DFT results

Formula, Symmetry, Theory, E_f [eV per atom]
Y4AuTe3, Cmmm, r²SCAN+rVV10, -1.41
Sr2Cu(PO4)2, C2/m, r²SCAN+U, -2.78
K3P, P63/mmc, HSE06+D3, -0.34
CuHgInTe3, Cc, HSE06+D3, -0.28
PrAl2Si2, P-3m1, vdW-DF-cx, -0.41
Sr2Ti3O8, C2/m, r²SCANh, -3.41
YMo16O44, P1, r²SCAN+U, -2.04
Na2MgGeO4, Pc, HSE06, -2.09
Cd2As3I, C2/c, r²SCAN, -0.30
Hf2ZrSnN, Cmcm, r²SCAN, -1.05
NdHBr2, P63/mmc, r²SCAN+rVV10, -1.77
GdPt2O4, I41/a, r²SCAN, -1.78
NaNb3O8, P21/c, r²SCAN, -2.85
KInBr4, Pnna, HSE06+D3, -1.31
BeAl2SiN4, Pc, r²SCAN, -1.50
GaAl4Sb5, I-4, r²SCAN+rVV10, -0.23